First-principles data

## N on O's site in amorphous InGaZnO4 of low density (5.24 g/cm³), at an O site originally bonded to Zn at 1.99 Å, Zn at 2.00 Å, In at 2.05 Å, In at 2.16 Å
DD-PBE0 results
remark: a learned potential made the glass; not checked against measurements, and a related check on crystals missed; a single hole may be bound too weakly; one site in one model
effective correlation energy U_eff: -0.36 eV

## gas-phase dissociative ionization e⁻ + Si(nBu)Cl3 → Si(nBu)Cl2⁺ + Cl + 2 e⁻
B2GP-PLYP-D3(BJ)//ωB97X-D3(BJ) results
remark: not checked against measurements
thermochemical onset at 0 K: 11.49 eV

## H2 adsorbate on the Ru(0001) slab with a pre-existing adlayer of 2.5 Cp rings/nm², in-plane cell area 1.59 nm²
optB88-vdW//rev-vdW-DF2 results
remark: the same calculation in rev-vdW-DF2 missed its lab check on clean surfaces; an adsorbed state may be short-lived
adsorption energy (negative values indicate binding): -0.35 eV

## one Pd atom on free-standing monolayer 1T-SnS2 with one S vacancy in the upper face
RPBE on r2SCAN+rVV10 geometries results
remark: not checked against measurements
permeation barrier across the sheet, referenced to the lowest-energy site: 1.54 eV